Calculated properties

Bi2AuSb2 (C2/m)
functional: r²SCAN+rVV10
bulk modulus: 58 GPa